## Ca2PbBr6 in C2/m, #12, biaxially strained by +1.2% in the (001) plane
rVV10 results
calculated energy band gap: 3.14 eV

## CaAu4ZnIn in I-4m2, #119
HSE06 results
minimum optical phonon frequency ω_min at the Γ point (imaginary modes negative): 24.04 1/cm

## Sc4As3Se in Cmmm, #65
r2SCAN+rVV10 results
remark: doubtful: it includes the strain energy of another functional's geometry
formation energy per atom: -1.73 eV/atom

## Li2HfN2 in P-3m1, #164
PET-OMat-S+D3(BJ) (machine-learned potential) results
mean atomic volume: 9.6 Å^3/atom

## MgNiO2 in Pmmm, #47, under uniaxial strain of -1.5% in the [001] direction
AM05 results
maximum local spin moment: 1.169 Bohr magnetons
energy difference ΔE with respect to the unstrained lattice: 2.251 meV/atom
uniaxial tensile stress (negative in compression): -5.106 GPa

## ordered Mg0.75Zn0.25O in Pmm2, #25, under an applied pressure of 12 GPa
r²SCAN results
calculated minimum direct band gap: 3.897 eV

## YZrF6 in Fm-3m, #225, with the lattice vectors of ScZrF6
r²SCAN results
remark: without LO-TO splitting
highest-frequency Γ mode without LO–TO splitting: 659 1/cm

## ordered CdSnS1.5Se0.5 in Cm, #8, with the lattice vectors of Pb2Sn2S3Se
r²SCAN results
remark: without LO-TO splitting
highest-frequency Γ mode without LO–TO splitting: 264 1/cm